compound	symmetry	system	theory	result
Pb2SiO4	C2	-	r2SCAN	net spin moment 0.0 μB per atom
rhombohedral platinum iridium telluride PtIrTe2	#160	-	a learned potential, on a structure that the potential relaxed and DFT didn't	volume after relaxation with a machine-learning interatomic potential instead of DFT 22.13 Å3/atom; MLIP formation energy (MLIP-relaxed structure, no DFT relaxation) -0.088 eV/atom; ML-potential decomposition energy (negative if stable, structure relaxed by the potential and not by DFT) 225 meV/atom
tetragonal RuLaSiH	#129	-	r2SCAN	electrical resistivity at 300 K 45 μΩ·cm
tetragonal barium bismuth iodide BaBiI	#129	-	r2SCAN+rVV10	optical transmission window width above the lowest-energy plasmon 0.09 eV; hyperbolic bandwidth 1.91 eV; C* (CIE L*C*h) 40; lightness L* 66; red–green coordinate a* 33; CIE b* 23
hexagonal barium nickel phosphide BaNi9P5	#194	-	r2SCAN	net spin moment 0.0 μB per atom
cubic thorium rhodium boride ThRh3B	#221	-	r2SCAN	electrical resistivity at 300 K 12 μΩ·cm
rhombohedral lanthanum scandium nitride LaScN2	#166	-	r2SCAN, of the electrons alone, at long wavelengths	refraction index 3.505; linear birefringence 0.224
tetragonal CuGeP2	#115	-	linear response in PBEsol	dimensionless e-ph coupling constant 0.31
cubic cesium nickel vanadium iodide Cs2NiVI6	#225	-	r2SCAN+rVV10	net spin moment 0.5 μB per atom
SiP2O7	P63/m	-	r2SCAN	position of the strongest infrared absorption line in the range 770 to 1250 cm⁻¹ 1144 1/cm; fraction of the full-spectrum IR intensity in the strongest line between 770 and 1250 cm⁻¹ 35 %; IR intensity of the strongest mode between 770 and 1250 cm⁻¹ 3455 km/mol per formula unit; integrated infrared intensity per unit volume over the 770–1250 cm⁻¹ region 48.59 km/mol per Å³
trigonal Nb6Sr3Si4O26	#157	-	DD-r2SCANH with spin-orbit coupling	calculated electronic band gap 5.4 eV
orthorhombic titanium niobium sulfide Ti2Nb7S	#38	-	r2SCAN	ΔHf -0.3 eV/atom
cubic NbBaO3	-	-	r2SCAN	theoretical density 6.70 g/cm^3; formation energy with respect to competing phases -21 meV/atom; cohesion energy 6.51 eV/atom
trigonal LaTlGeCl6	#143	-	r2SCAN+rVV10	theoretical density 4.53 g/cm^3; formation energy with respect to competing phases 12 meV/atom; cohesion energy 3.92 eV/atom
Ba7NiGe	P-6m2	-	r2SCAN	ΔHf -0.2 eV/atom
trigonal lithium magnesium copper antimonide Li13Mg8Cu15Sb4	#164	non-spin-polarized	r2SCAN	average volume per atom 16 Å3/atom
ScGa	Cmcm	-	PBEsol	ΔHf -0.6 eV/atom
orthorhombic thorium zirconium cobalt germanide ThZrCo2Ge4	#71	-	r2SCAN	current spin polarization P (majority minus minority) 0.0 %; lowest plasma frequency ωp along any direction 2.10 eV; highest Drude plasma frequency along any direction 3.15 eV; resistivity–mean free path product 24.3 10⁻¹⁶ Ω m²; resistivity times electron mean free path along the axis where the product is smallest 19.1 10⁻¹⁶ Ω m²; worst-axis ρλ product 33.8 10⁻¹⁶ Ω m²
hexagonal magnesium zirconium nitride MgZrN2	#187	-	r2SCAN+rVV10	average volume per atom 13 Å3/atom
cubic barium mercury molybdenum oxide Ba2HgMoO6	#225	-	a calculation of effective masses (r2SCAN on HSE06's structure, without spin-orbit coupling)	hole effective mass in the lightest direction 0.65 mₑ; highest hole effective mass in any crystal direction 0.65 mₑ; energy separation to the next band at the valence band maximum 0.00 eV; minimum interband spacing to the next-higher band over near-edge electron states 0.11 eV; minimum splitting between the top two valence bands near the VBM 0.00 eV
cubic calcium gold nitride CaAuN	#216	-	r2SCAN	theoretical density 8.41 g/cm^3; formation energy with respect to competing phases 584 meV/atom; electronic density of states at the Fermi level N(EF) 0.11 per eV per atom
trigonal BaSb2O6 (barium antimonate)	#162	-	r2SCAN, averaged at 300 K	⟨mh*⟩ 4.28 mₑ
SrMg5As4	P-3m1	carriers: electrons	a calculation of masses (PBEsol's bands fitted to HSE06's, without spin-orbit coupling)	me* (HSE06, lightest direction) 0.28 mₑ; largest principal electron effective mass (HSE06) 1.80 mₑ; m*_DOS,e (HSE06) 1.71 mₑ; assured electron density-of-states effective mass (HSE06) 1.71 mₑ; electron Fermi-surface complexity factor calculated with the HSE06 hybrid functional 9.3; assured electron complexity factor (HSE06) 9.3
tetragonal HfCu intermetallic	#129	-	r2SCAN	electrical resistivity of a square nanowire 8 nm wide at 300 K (r2SCAN) 25.4 μΩ·cm